DFT results

Calculations on InAlAs2 (R3m) with r²SCAN+rVV10 shifted to the HSE06 gap yield a refractive index at 589 nm (across c) of 3.45 and a refractive index at 589 nm (along c) of 3.56.
Calculations on C₂₀H₂₄N₂O₁₀ (P1̄) with r²SCAN+rVV10 shifted to the HSE06 gap yield a refractive index at 589 nm (at 37° from b) of 1.54, a refractive index at 589 nm (at 26° from c) of 1.91 and a refractive index at 589 nm (at 37° from a) of 2.14.
Calculations on SrYAgTe2S (Cmcm) with r²SCAN+rVV10 shifted to the HSE06 gap yield a refractive index at 589 nm (along a) of 3.28, a refractive index at 589 nm (along b) of 3.18 and a refractive index at 589 nm (along c) of 2.94.
Calculations on ZnCaBaF₆ (Imma) with r²SCAN shifted to the HSE06 gap yield a refractive index at 589 nm (along a) of 1.49, a refractive index at 589 nm (along b) of 1.52 and a refractive index at 589 nm (along c) of 1.50.
With r²SCAN+rVV10 shifted to the HSE06 gap, we obtain for Cs2Sc2ZrTe6 (C2/m) a refractive index at 589 nm (perpendicular to the ab plane) of 2.98, a refractive index at 589 nm (along b) of 3.53 and a refractive index at 589 nm (along a) of 3.60.
Calculations on CuCaK₂Br₅ (Cmc2₁) with r²SCAN+rVV10 shifted to the HSE06 gap yield a refractive index at 589 nm (along a) of 1.82, a refractive index at 589 nm (along b) of 1.80 and a refractive index at 589 nm (along c) of 1.79.
With r²SCAN shifted to the HSE06 gap, we obtain for Na4(SeO4)2·3H2O (Fdd2) a refractive index at 589 nm (along a) of 1.58, a refractive index at 589 nm (along b) of 1.58 and a refractive index at 589 nm (along c) of 1.57.
Calculations on C₃H₆Cl₄N₃O₂P₃ (Cmc2₁) with r²SCAN+rVV10 shifted to the HSE06 gap yield a refractive index at 589 nm (along a) of 1.69, a refractive index at 589 nm (along b) of 1.68 and a refractive index at 589 nm (along c) of 1.70.
With r²SCAN+rVV10 shifted to the HSE06 gap, we obtain for C₇H₈N₂OS (P2₁/c) a refractive index at 589 nm (along b) of 1.69, a refractive index at 589 nm (at 24° from a) of 1.77 and a refractive index at 589 nm (at 17° from c) of 2.00.
With r²SCAN+rVV10 shifted to the HSE06 gap, we obtain for C10H26Cl2N6NiO8 (P-1) a refractive index at 589 nm (at 31° from b) of 1.53, a refractive index at 589 nm (at 35° from c) of 1.70 and a refractive index at 589 nm (at 17° from a) of 1.82.
Calculations on NiCaSrF₆ (P3̄1c) with r²SCAN+U shifted to the HSE06 gap yield a refractive index at 589 nm (across c) of 1.46 and a refractive index at 589 nm (along c) of 1.44.
Calculations on CuTlAsBr₆ (C2) with r²SCAN+rVV10 shifted to the HSE06 gap yield a refractive index at 589 nm (at 37° from a) of 2.31, a refractive index at 589 nm (at 52° from c) of 2.49 and a refractive index at 589 nm (at 17° from b) of 2.61.
With r²SCAN+rVV10 shifted to the HSE06 gap, we obtain for Bi₂WO₁₀Te₂ (C2/c) a refractive index at 589 nm (along b) of 2.34, a refractive index at 589 nm (nearly perpendicular to the bc plane) of 2.37 and a refractive index at 589 nm (at 5° from c) of 2.41.
With r²SCAN+rVV10 shifted to the HSE06 gap, we obtain for C₁₂H₁₆F₆O₆ (P2₁2₁2) a refractive index at 589 nm (along a) of 1.52, a refractive index at 589 nm (along b) of 1.48 and a refractive index at 589 nm (along c) of 1.52.
With r²SCAN+U shifted to the HSE06 gap, we obtain for cobaltarthurite (CoFe₂(AsO₄)₂(OH)₂·4H₂O) a refractive index at 589 nm (at 40° from a) of 1.80, a refractive index at 589 nm (along b) of 1.81 and a refractive index at 589 nm (at 36° from c) of 1.82.
Calculations on UO2(SeO3) (P21/m) with r²SCAN+rVV10 shifted to the HSE06 gap yield a refractive index at 589 nm (at 39° from c) of 1.94, a refractive index at 589 nm (at 42° from a) of 1.99 and a refractive index at 589 nm (along b) of 2.00.
With r²SCAN shifted to the HSE06 gap, we obtain for EuC₂O₂N₂ (R3c) a refractive index at 589 nm (across c) of 2.98 and a refractive index at 589 nm (along c) of 2.34.
With r²SCAN shifted to the HSE06 gap, we obtain for sodium sulphide (P6₃/mmc) a refractive index at 589 nm (across c) of 2.03 and a refractive index at 589 nm (along c) of 2.04.
Calculations on Fr4BeBi2 (R-3m) with r²SCAN+rVV10 shifted to the HSE06 gap yield a refractive index at 589 nm (across c) of 2.92 and a refractive index at 589 nm (along c) of 3.81.
With r²SCAN shifted to the HSE06 gap, we obtain for Ag2PtCl2F4 (C2/m) a refractive index at 589 nm (along b) of 2.09, a refractive index at 589 nm (at 29° from c) of 2.11 and a refractive index at 589 nm (at 20° from a) of 2.27.
With r²SCAN shifted to the HSE06 gap, we obtain for UPa₂K₃N₆ (C2/m) a refractive index at 589 nm (perpendicular to the ab plane) of 2.10, a refractive index at 589 nm (along a) of 2.49 and a refractive index at 589 nm (along b) of 2.49.
With r²SCAN shifted to the HSE06 gap, we obtain for SrTe3O8 (P42/m) a refractive index at 589 nm (across c) of 2.13 and a refractive index at 589 nm (along c) of 2.36.
With r²SCAN shifted to the HSE06 gap, we obtain for IrCoTi₂Sb₂ (Pm) a refractive index at 589 nm (along b) of 5.62, a refractive index at 589 nm (at 43° from a) of 5.65 and a refractive index at 589 nm (at 33° from c) of 5.67.
With r²SCAN+U shifted to the HSE06 gap, we obtain for Li4TiMoO6 (C2) a refractive index at 589 nm (along c) of 2.11, a refractive index at 589 nm (nearly perpendicular to the bc plane) of 2.34 and a refractive index at 589 nm (nearly perpendicular to the ac plane) of 2.40.
With r²SCAN+rVV10 shifted to the HSE06 gap, we obtain for CsKTe (P4/nmm) a refractive index at 589 nm (across c) of 2.08 and a refractive index at 589 nm (along c) of 2.14.
Calculations on U₃GaCs₃S₈ (R3̄m) with r²SCAN+rVV10 shifted to the HSE06 gap yield a refractive index at 589 nm (across c) of 1.73 and a refractive index at 589 nm (along c) of 2.26.
Calculations on C₁₀H₄₀Mn₂N₁₀S₆Sn₂ (P1̄) with r²SCAN+rVV10 shifted to the HSE06 gap yield a refractive index at 589 nm (at 25° from b) of 1.78, a refractive index at 589 nm (at 43° from c) of 1.83 and a refractive index at 589 nm (at 46° from a) of 1.87.
Calculations on IrRuLuBa₃O₉ (P6₃mc) with r²SCAN shifted to the HSE06 gap yield a refractive index at 589 nm (across c) of 1.58 and a refractive index at 589 nm (along c) of 1.69.
With r²SCAN shifted to the HSE06 gap+SOC, we obtain for InBiK₂Br₆ (R3) a refractive index at 589 nm (across c) of 2.43 and a refractive index at 589 nm (along c) of 2.53.
With r²SCAN+rVV10 shifted to the HSE06 gap, we obtain for BaYAuTe3 (Pnma) a refractive index at 589 nm (along a) of 3.56, a refractive index at 589 nm (along b) of 3.46 and a refractive index at 589 nm (along c) of 3.47.
Calculations on ULaBa₂O₆ (R3̄) with r²SCAN+U shifted to the HSE06 gap yield a refractive index at 589 nm (across c) of 2.03 and a refractive index at 589 nm (along c) of 2.00.
With r²SCAN shifted to the HSE06 gap, we obtain for Li2HgPdF8 (Cmmm) a refractive index at 589 nm (along a) of 1.80, a refractive index at 589 nm (along b) of 1.68 and a refractive index at 589 nm (along c) of 1.75.